Simulation summary

## RuH2* dissociation to RuH* + H* over the Ru/Si-terminated CsCl-type RuSi(110) slab
rev-vdW-DF2 results
remark: this method missed its lab check
intrinsic activation energy of the surface step, from the adsorbed reactant: 0.51 eV

## CCHCH(O)CHCC adsorbed on the Ru(10-11) surface
rev-vdW-DF2 results
remark: this method missed its lab check
formation energy w.r.t. CH4(g) + H2O(g) + H2(g): 5.49 eV

## a-Ga2O3 with interstitial H, electron chemical potential at the CBM, ½H2 as the reservoir
DD-PBE0 results
remark: a learned potential made the glass; the activation energy is too high, to judge by measurements
standard deviation over samples of the minimum E_form plus long-range migration barrier, charge state +1: 0.09 eV

## the reaction MoF6(g) + 3 H2(g) → Mo(s) + 6 HF(g)
optB88-vdW//rev-vdW-DF2 results
remark: this method missed its lab check, putting depositions too far uphill
reaction energy (electronic): 1.88 eV
ΔG at 200 °C with each gas at 1 bar: 0.67 eV
ΔG at 300 °C with each gas at 1 bar: 0.34 eV
ΔG at 400 °C with each gas at 1 bar: 0.02 eV

## activated complex in the gas-phase reaction between CH3CH2OH and cyclic NHSiH2NHSiH2 yielding CH3CH2OSiH2NHSiH2NH2, singlet path; second reactant: a molecular model of a silazane ring of two Si; surface modeled: silicon nitride
ωB97X-D3(BJ) results
imag. freq. (abs. value): 506 cm-1
sum of Hirshfeld atomic charges Σq over the fragment from reactant 1: 0.20 e

## the gas-phase reaction MoO2Cl2 → MoO2Cl + Cl
a collision-limit estimate on CCSD(T)//PBE0-D3(BJ) results
remark: not checked against measurements
log10(k∞,max/s⁻¹) at 200 °C: -26.8
log10(k∞,max/s⁻¹) at 300 °C: -19.1
log10(k∞,max/s⁻¹) at 400 °C: -13.7

## 4H-SiC [P63mc], interstitial Ge, in the lowest form on its migration path
PBEsol results
remark: a rival form or path lies close; not checked against measurements
V_rel (q = 0): 24.5 Å³

## amorphous oxide with a metal composition of In:Ga:Zn = 1:3:2, O atom (bonded to 2 Ga and 1 Zn at 1.79 to 2.24 Å), undefected host, quenched structure no. 3
LAK on r2SCAN geometries results
remark: such values missed their lab check; a learned potential made the glass; the sign means little, as η is near 1
C_Q (e²qQ/h) of ¹⁷O: -5.19 MHz

## an O vacancy in amorphous In-Ga oxide (In:Ga = 2:1), 180-atom sample no. 5, Fermi level at the conduction band minimum, against ½O2
r2SCAN results
remark: a learned potential made the glass; not checked against measurements
E_f at the most stable site (q = 0): 2.43 eV

## thermal rhodium ALD on Rh(111) with CpRh(η4-butadiene) pulsed first and (CH3)2NNH2 second, doses: 10 Pa for 2 s then 100 Pa for 10 s, with 5 s purges
a mean-field microkinetic model on optB88-vdW//rev-vdW-DF2 (worse than guessing on published processes) results
remark: this model missed its lab check; the precursor already loosens a ligand as it lands; the model has no sink for the precursor's carbon, so any that stays limits growth; no growth of Rh, with solid C favoured; that may be false, as this functional puts deposition too far uphill; not yet steady
net growth per cycle (GPC) of Rh at 100 °C: 0.057 atoms/nm²
net growth per cycle (GPC) of Rh at 300 °C: 0.00 atoms/nm²

## Ga,Nb-codoped polar orthorhombic Hf0.5Zr0.5O2 (Pca2₁) with 12.5% Ga and 12.5% Nb on the cation sites, zero external stress, one special quasi-random Hf12Zr12Ga4Nb4O64 cell, domain-wall-free switching with interchange of the spacer and polar layers
LDA results
remark: not checked against measurements
energy of the switched state referenced to the as-built state, dopants staying on the same sites: 12.4 meV per formula unit
switched charge density along c divided by two (Ps): 48.3 μC cm⁻²

## N_O in amorphous In-Ga-Zn-O (In:Ga:Zn = 5:1:3), O site originally coordinated by Zn (1.99 Å) and two In (2.05, 2.09 Å), EF at the CBM, referenced to ½N2 and ½O2
HISS results
remark: a learned potential made the glass; not checked against measurements, and a related check on crystals missed; a single hole may be bound too weakly; one site in one model
E_form, charge state 0: 4.59 eV

## dried amorphous SiO2, with strained, exposed Si and 1.4 free OH per nm², reaction Ru(tmm)(CO)3 → Ru(tmm)(CO)2* + CO (Ru(tmm)(CO)3 = tricarbonyl(trimethylenemethane)ruthenium), 1.45 nm² cell
r2SCAN+rVV10 results
remark: one patch of a glass that a learned potential made; the slab has a lower form
qB(reacting O, TS) from Bader charge analysis: -1.65 e
qB(reacting Ru, TS) from Bader charge analysis: 0.87 e
qB(reacting C, TS) from Bader charge analysis: 1.14 e

## CH3CH(CH3)O adsorbed on N/Ti-terminated TiN(100)
rev-vdW-DF2 results
remark: this method missed its lab check
formation energy w.r.t. CH4(g) + H2O(g) + H2(g): 0.84 eV

## Pt(111) (clean surface), reaction Hf(NMe2)4 → C8H23HfN4* + H* (by C-H scission; Hf(NMe2)4 = tetrakis(dimethylamido)hafnium) at a full inhibitor layer of 3-hexyne (bound by hexyne → C6H9* + ½ H2; 3.0 per nm²), cell footprint 1.67 nm²
optB88-vdW//r2SCAN+rVV10 results
remark: not checked against measurements; a product has no bond to the surface, and might desorb
reaction energy to the adsorbed products, relative to the separated reactants: 0.19 eV

## CCCC adsorbed on Al-terminated γ-TiAl(110)
RPBE//rev-vdW-DF2 results
remark: the same calculation in rev-vdW-DF2 missed its lab check
reaction energy of formation from gaseous CH4 and gaseous H2: 6.92 eV

## non-polar orthorhombic HfO2 (space group Pbcn) doped with 3.12 cat.% Si, relaxed lattice parameters and positions (zero stress), one Hf31SiO64 SQS, no configurational averaging
LDA results
remark: not checked against measurements
pseudocubic lattice parameter, shortest axis: 4.869 Å
intermediate pseudocubic lattice parameter: 5.117 Å
longest pseudocubic lattice parameter: 5.604 Å

## decomposition of adsorbed Ti(CH3CH(CH3)O) to an adsorbed Ti atom and adsorbed CH3CH(CH3)O on the Al-terminated (110) surface of Al3Ti
harmonic transition-state theory on RPBE//rev-vdW-DF2 results
remark: the program warned about an electronic state
log10 of the rate constant of the forward reaction in s⁻¹ at 200 °C: -1.4
log10 of the rate constant of the forward reaction in s⁻¹ at 300 °C: 1.0
log10 of the rate constant of the forward reaction in s⁻¹ at 400 °C: 2.7
log10 of the reverse rate coefficient in s⁻¹ per surface site at 300 °C, for unit coverages of the reacting species: 9.9

## the reaction cyclo[CH(SiH)CHCHCHCH]* → (Cp)* + SiH* on Si-terminated TaSi2(10-12)
RPBE//rev-vdW-DF2 results
remark: not checked against measurements
reaction energy E_rxn, non-interacting separate adsorbates: -0.02 eV

## wurtzite aluminum nitride [P6_3mc, No. 186], antisite Al on the N sublattice (Al_N), charge +1, spin 3/2, about C3v symmetry, nucleus: N with 4 Al at 1.88 to 1.89 Å, 2.95 Å from the atom with the most spin, mean of 3 alike
HSE06 results
net p-electron spin within the atom's projector augmented-wave sphere: 0.055 electrons

## aqueous cleavage of the Si-O bond of Si(OH)-O at a corner of the prism Si6O9, on the edge between its two triangles, whose other corners bear H (a cluster model of SiO2) by H3PO4, 3 additional explicit water molecules, 1 M etchant, associative mechanism
ωB97M-V/SMD//B3LYP-D4 results
remark: this method missed its lab check
gas-phase electronic energy component of the Gibbs free energy of activation at 25 °C: -46.1 kJ mol⁻¹
solvation part of ΔG_act (continuum model, T = 25 °C): 69.3 kJ mol⁻¹
vibrational zero-point term in the activation Gibbs energy at T = 25 °C: 1.7 kJ mol⁻¹
thermal enthalpy part of the Gibbs energy barrier at 25 °C: -2.5 kJ mol⁻¹
activation entropy term −TΔS‡ at 25 °C: 64.5 kJ mol⁻¹

## amorphous ternary oxide containing indium and gallium in a mole ratio of 1 to 2, Ga atom (bonded to 6 O; 3.62 Å from the defect) at an O vacancy holding two H (charge +2; as one H on metal and a hydroxyl; the missing O was bonded to 4 Ga; nearest metals Ga at 1.8 Å, Ga at 2.0 Å, Ga at 2.2 Å, Ga at 2.2 Å and Ga at 3.3 Å)
r2SCAN results
remark: such values missed their lab check; a learned potential made the glass
⁷¹Ga quadrupole coupling C_Q (eQV_zz/h): -27.4 MHz
ηQ: 0.16

## gas-phase ion-pair formation e⁻ + RhCp(C2Me2)(CO) → Rh(C2Me2)(CO)⁺ + Cp⁻ + e⁻, C2Me2: 2-butyne
ωB97M-V//ωB97X-D3(BJ) results
remark: not checked against measurements
thermochemical threshold Eth(0 K): 8.36 eV

## HfO2 in the tetragonal P42/nmc structure with Nb replacing 6.25% of the cations and N replacing 3.12% of the anions, relaxed lattice parameters and positions (zero stress), one Hf30Nb2O62N2 SQS, no configurational averaging
LDA results
remark: not checked against measurements; the cell is held, and may deform if free
mean optical dielectric constant: 5.44